First-principles data

We ran PET-OMat-S (machine-learned potential) on V2MoGe (Ama2, #40) and found that its bulk elastic modulus is 188 GPa.

We ran PET-OMat-S (machine-learned potential) on Ni8Co2Ir (C2/m, #12) and found that its bulk elastic modulus is 201 GPa.

We ran r2SCAN on AgPbTeF (P4/nmm, #129) and found that its bulk elastic modulus is 56 GPa.

When AuPt5 (P-62m, #189) (on the lattice of Pt5Cu) is calculated with PBEsol, the bulk elastic modulus is 349 GPa.

When Rb2CaSnTe4 (I-42m) is calculated with r2SCAN, the bulk elastic modulus is 16 GPa.

We ran PET-OMAD-S+D3(BJ) (machine-learned potential) on Hg2Zn4SeTe5 (P3m1) and found that its bulk elastic modulus is 52 GPa.

When Rb3ClBr2 (P-3m1, #164) is calculated with HSEsol+SOC, the bulk elastic modulus is 15 GPa.

We ran HSE06 on PdBa2S (R-3m, #166) (on the lattice of Ba2PdSe) and found that its bulk elastic modulus is 27 GPa.

We ran r2SCAN on simple cubic Bi and found that its bulk elastic modulus is 51 GPa. When Bi (I, R-3m) is measured, the bulk modulus is 31.5 GPa.

When Pt7Mn (R-3m, #166) is calculated with PBEsol, the bulk elastic modulus is 266 GPa.

We ran PBEsol on Au4GeSb3 (Pm-3m) and found that its bulk elastic modulus is 99 GPa.

When As3N5 (C2/c, #15) is calculated with PET-MAD-S 1.6 (machine-learned potential), the bulk elastic modulus is 88 GPa.

We ran MACE-MPA-0 (machine-learned potential) on MoCrTa4 (Amm2, #38) and found that its bulk elastic modulus is 246 GPa.

We ran PBEsol on Cu2Ni4Fe (C2/m, #12) and found that its bulk elastic modulus is 206 GPa.

When Ru2Ba4SO7 (C2/m, #12) is calculated with PBEsol, the bulk elastic modulus is 113 GPa.

We ran EAM (force field) on NiPt2Pd3Fe2 (Amm2, #38) and found that its bulk elastic modulus is 190 GPa.

We ran SevenNet-0 (machine-learned potential) on FeTiSb (P63mc, #186) (remark: doubtful: it relaxed to a cell whose proportions differ from the given one's by over 8%) and found that its bulk elastic modulus is 126 GPa.

When InFeHf2 (P4/mmm, #123) is calculated with PET-OMat-S (machine-learned potential), the bulk elastic modulus is 107 GPa.

We ran MACE-MPA-0 (machine-learned potential) on Mn3As2O8 (P-1) (remark: not the ground state) and found that its bulk elastic modulus is 58 GPa.

We ran PET-MAD-S 1.6 (machine-learned potential) on BaSrPt (P4/nmm) and found that its bulk elastic modulus is 32 GPa.

When Bi2Ag2Ba2Se3S3 (Pm, #6) is calculated with MACE-MPA-0 (machine-learned potential), the bulk elastic modulus is 35 GPa.

When Sn3GaAg2Ca2 (Cm, #8) (at 0.5 GPa) is calculated with PBEsol, the bulk elastic modulus is 60 GPa.

We ran PBEsol on Tl2CdSiS4 (I-42m) and found that its bulk elastic modulus is 35 GPa.

We ran r2SCAN on NiPt2Zr3Si3 (P3m1, #156) and found that its bulk elastic modulus is 162 GPa.

When NbSi4C5 (R3m, #160) is calculated with MACE-MPA-0 (machine-learned potential), the bulk elastic modulus is 180 GPa.

When Fe6TaTi5 (Immm, #71) is calculated with SevenNet-l3i5 (machine-learned potential), the bulk elastic modulus is 198 GPa.

We ran r2SCAN on W2Nb (Fd-3m, #227) and found that its bulk elastic modulus is 258 GPa.

When NbW5Ta6 (Immm, #71) is calculated with PBEsol, the bulk elastic modulus is 249 GPa.

We ran PET-OMat-S (machine-learned potential) on AlTlAgNaS4 (I-4, #82) and found that its bulk elastic modulus is 43 GPa.

When Hg6S5Te (C2, #5) is calculated with PET-OMat-S+D3(BJ) (machine-learned potential), the bulk elastic modulus is 51 GPa.

We ran r2SCAN on ZnPb4SeTe4 (Cm, #8) and found that its bulk elastic modulus is 20 GPa.

We ran r2SCAN on YbTlS2 (P63/mmc, #194) (on the lattice of CsYbS2) and found that its bulk elastic modulus is 31 GPa.